A Ga-on-Si substitution (next to 3 Ni and 6 Ti) in TiNiSi [P-62m] (1 in 9) was studied in PBEsol, where its density of states within about 0.4 eV of the Fermi level equals 0.695 states/eV per atom. Si substituting for Ge in FeNi2GeO6 [R3] (1 in 4) was studied in PBEsol, where its density of states within about 0.4 eV of the Fermi level equals 0.392 states/eV per atom, its spin polarisation near the Fermi level equals -39.64 %, its net spin moment of the cell equals 24 μB and its largest spin moment on one atom equals 3.691 μB. SrPt<sub>4</sub>B [P6/mmm] was studied in LDA, where its density of states within about 0.4 eV of the Fermi level equals 0.523 states/eV per atom. Within BEEF-vdW, Ti<sub>9</sub>ScAl<sub>26</sub> [I4/mmm] is found to have a density of states within about 0.4 eV of the Fermi level of 0.517 states/eV per atom. A Fe-on-Pt substitution (site 1 of 3) in monoclinic Pt<sub>3</sub>Si (4.17% Fe) was studied in PBEsol, where its density of states within about 0.4 eV of the Fermi level equals 0.394 states/eV per atom, its spin polarisation near the Fermi level equals -17.50 %, its net spin moment of the cell equals 2.299 μB and its largest spin moment on one atom equals 2.245 μB. Within PBEsol, a Cd-on-In substitution in TiAgZnIn [P4mm] (1 in 8) is found to have a density of states within about 0.4 eV of the Fermi level of 0.601 states/eV per atom. Ba<sub>5</sub>Zn<sub>3</sub>Cd<sub>3</sub> [P-6m2] was studied in r2SCAN, where its density of states within about 0.4 eV of the Fermi level equals 0.866 states/eV per atom and its energy of mixing from Ba5Zn6 and Ba5Cd6 in the P-6m2 structure equals -7.187 meV/atom. Within HSE06, an Ag-on-Au substitution (site 2 of 2) in Au<sub>3</sub>O<sub>4</sub> [P2<sub>1</sub>/c] (1 in 12) is found to have a density of states within about 0.4 eV of the Fermi level of 0.197 states/eV per atom. Within optB88-vdW, a W-on-Sc substitution in scandium monosulfide (ScS) [P6<sub>3</sub>/mmc] (1 in 18) is found to have a density of states within about 0.4 eV of the Fermi level of 0.598 states/eV per atom. Within WC, Fe<sub>4</sub>PdNi<sub>7</sub> [P-1] is found to have a density of states within about 0.4 eV of the Fermi level of 0.974 states/eV per atom, a spin polarisation near the Fermi level of -62.41 % and a largest spin moment on one atom of 2.746 μB. YCo<sub>2</sub>SiP [I4mm] was studied in MS-B86bl, where its density of states within about 0.4 eV of the Fermi level equals 0.532 states/eV per atom, its spin polarisation near the Fermi level equals 32.40 % and its largest spin moment on one atom equals 0.385 μB. Within BEEF-vdW, neutral H in an interstitial position in NbW<sub>6</sub>Mo<sub>5</sub> [Immm] (24-atom cell) is found to have a density of states within about 0.4 eV of the Fermi level of 0.496 states/eV per atom.